According to GGA-PBEsol, a neutral Sb monovacancy in trigonal Ga4SbAs3 (P3m1, no. 156) (supercell size: 32 atoms, reference: pure elements) (remark: doubtful) has an E_f of 2.13 eV.
According to GGA-PBE, TiWC (P3m1) has an elastic modulus C13 of 124.7 GPa, an elastic modulus C33 of 460.3 GPa and an elastic modulus C44 of 103.9 GPa.
According to WC, Se-site Cl (3-fold site) in trigonal Cu3Co3S4Se2 (P3m1, no. 156) (dopant: Cl, 16.7%) has a D(E) averaged from about 0.4 eV below to about 0.4 eV above EF of 0.774 states/eV per atom, a spin polarisation in the vicinity of the Fermi level of -4.70 % and a largest atomic spin magnetic moment of 0.707 μ_B.
At the LDA level, a neutral C monovacancy (next to 1 Si and 3 Ti) in trigonal TiSiC2 (P3m1, no. 156) (36 atoms per supercell) (remark: doubtful) shows a total magnetic moment per cell of 0.335 μ_B and a largest atomic spin magnetic moment of 0.045 μ_B.